According to r2SCAN+rVV10, the (11-20) surface plane of ZnScAsS (space group R3m, No. 160) has an IP of 4.9 eV.

According to r2SCAN+rVV10, the (1 1 1) surface plane of Sn7Ga6K2Sb4 (space group F-43m, No. 216) has a surface energy of 0.6 J/m².

At the r2SCAN+rVV10 level, Sc2SiTe (space group R-3m, No. 166) shows a bulk modulus K of 74 GPa.

According to r2SCAN, Nb3Hf2C2 (space group I4/mmm, No. 139) has a net magnetic moment μ of 0.0 Bohr magnetons per atom.

According to HSE06+D3, TlIn3O8H5F (space group Pmn21, No. 31) has a theoretical smallest direct gap of 2.32 eV, a theoretical E_gap with SO coupling of 2.31 eV, a mass density of 6.48 g/cm³ and a decomposition energy (negative if stable) of 13 meV per atom.

At the r2SCAN+rVV10 level, Cd3HgS4 (space group P-43m, No. 215) shows a ΔEf of -0.6 eV atom⁻¹.

According to r2SCAN, the (10-13) surface plane of Pd3Ti (space group P63/mmc, No. 194) has a surface energy of 1.9 J/m².

According to r2SCAN, Cd4Pt (space group Im-3m, No. 229) (no spin) has a mass density of 8.87 g/cm³, an E_coh per atom of 2.26 eV atom⁻¹ and an electronic DOS g(EF) of 0.228 per eV per atom.